Simulation summary

1. HfO4Zr (P-1), Al dopant on a Hf site (AlHf), ordered alloy: DD-RSH-CAM (remark: this method missed its lab check) most positive stable charge 1 e, lowest value of q among the stable charge states -1 e
2. O-deficient, Ga-doped monoclinic ZrO2 (P21/c), 6.25% of cation sites holding Ga and 1.56% of O sites empty for charge neutrality, epitaxial constraint: polar phase (001), biaxial strain -2%, orientation of lowest energy for this phase, 1 SQS, Zr30Ga2O63: r2SCAN+rVV10 (remark: not checked against measurements) calculated bandgap energy (counting any defect levels) 4.08 eV
3. anatase polymorph of TiO2 with 2 Sc and 1 W incorporated substitutionally at Ti sites for every 8 formula units, stress-free, lowest-energy arrangement identified: DFT (LDA) (remark: the same calculation in r2SCAN+rVV10 missed its lab check; these methods wrongly put other TiO2 phases below rutile) energy relative to rutile -19.9 meV per formula unit
4. amorphous In-Ga-Zn oxide (In:Ga:Zn = 4:1:1), In atom (bonded to 5 O at 2.09 to 2.22 Å), defect-free, quenched sample 2: HSE06 on r2SCAN geometries (remark: such values missed their lab check, which had only other elements; a learned potential made the glass) ¹¹⁵In NQCC (C_Q) 296 MHz
5. clean TiN(100) slab, C atom (bonded to 3 C, and to Ti of the surface) of intact adsorbed benzaldehyde, adsorbate coverage of 0.86 per nm²: RPBE ΔSCF on r2SCAN+rVV10 geometries (remark: its lab check passed, but had no case like this) C 1s core-electron binding energy (CEBE) from EF on a scale anchored to one measured line 284.99 eV
6. rutile TiO2, (110) film strained 25% of the way to the lattice of WO2, space group Imma: DFT-PBEsol (remark: not checked against measurements) deformation energy vs. the unstressed lattice 11.5 meV per formula unit, mean in-plane stress σ∥ (tension positive) -0.9 GPa, strain applied to the film plane via the basal-plane lattice parameter (tension positive) 1.62 %, c-parameter misfit strain imposed on the film plane (+ tensile, − compressive) -1.45 %
7. HBr/W(110): rev-vdW-DF2 zero-point energy change on adsorption (ΔZPE) 0.03 eV, net QTAIM charge on the adsorbate 0.00 e, ΔΦ upon adsorption (1 adsorbate per 1.14 nm²) -0.50 eV, highest-frequency harmonic mode of the adsorbate 2237 cm⁻¹
8. gas-phase dissociative ionization e⁻ + Si(iBu)Cl2 → SiCl2 + iBu⁺ (rearranged) + 2 e⁻: r2SCAN-D4//ωB97X-D3(BJ) (remark: not checked against measurements) thermodynamic energy threshold E_thr at 0 K 8.50 eV